crystal, space group, theory, result
β-AgBiSe2, -, r2SCAN meta-GGA, "electrons per atom (filled shells, Ag 4d) 9.9; band centre from the valence band top (filled shells, Ag 4d) -3.63 eV; electrons per atom (filled shells, Bi 6s) 2.0; band centre from the valence band top (filled shells, Bi 6s) -10.70 eV; electrons per atom (filled shells, Bi 6p) 2.3; electrons per atom (filled shells, Se 4p) 4.7"
Sr3Mg2Au4, No. 12, r2SCAN meta-GGA, colour CIELAB (L*) 85; colour CIELAB (a*) -5; colour CIELAB (b*) 6; colour CIELAB (C*) 8